According to r2SCAN+U, NaPb2Mn2V3O12 (space group I-42d) has a net spin moment of 0.00 μB/atom. According to r2SCAN, AgAsSe (space group Pna2₁) has a density of 5.43 g/cm³ and a cohesive energy per atom of 2.77 eV per atom. According to r2SCAN, a (170) slab of ReMn₂B (space group Cmcm) has a surface energy γ of 3.06 J/m2. At the r2SCAN level, ScInSe₂ (space group R3̄m) shows a cell volume per atom of 25.5 A^3/atom.